First-principles data

DFT (r2SCAN) predicts that LiMn6Ge6 (space group P6/mmm) (remark: the magnetic order is undecided) has a net moment of 1.10 μB/atom.
DFT (r2SCAN) predicts that CaV3O8 (space group C2/m) (remark: the magnetic order is undecided) has a net moment of 0.08 μB/atom.
DFT (r2SCAN) gives V2WCr (space group Fm-3m) a net moment of 0.00 μB/atom.
hybrid DFT (HSE06) predicts that calcite-type LuBO3 has a net moment of 0.00 μB/atom.
r2SCAN+rVV10 gives SrPdIn4 (space group Cmcm) a net moment of 0.00 μB/atom.
DFT (r2SCAN) predicts that Co3Ni13 (space group Amm2) has a net moment of 0.94 μB/atom.
r2SCAN+rVV10 gives Zn3Al2Se6 (space group R3) a net moment of 0.00 μB/atom.
HSE06+D3 gives Sn4GeTe4Se (space group R3m) a net moment of 0.00 μB/atom.
r2SCANh predicts that Be16Si16BiAs15P16 (space group P1) has a net moment of 0.00 μB/atom.
DFT (r2SCAN) predicts that Zr4VNi4P4 (space group I4/m) has a net moment of 0.00 μB/atom.
r2SCAN+rVV10 gives Ag2GeTe2Se (space group Imm2) a net moment of 0.00 μB/atom.
DFT (r2SCAN) gives Sc6Zr2O (space group P-3m1) a net moment of 0.00 μB/atom.
DFT (r2SCAN) predicts that Cu8Ga7SbO16 (space group P1) has a net moment of 0.00 μB/atom.
DFT (r2SCAN) predicts that Mg3Pt2Al (space group Fd-3m) has a net moment of 0.00 μB/atom.
DFT (r2SCAN) gives TlInS2-III a net moment of 0.00 μB/atom.
r2SCAN+rVV10 gives Dy3SnSe2 (space group P-3m1) (remark: 4f moments left out) a net moment of 0.00 μB/atom.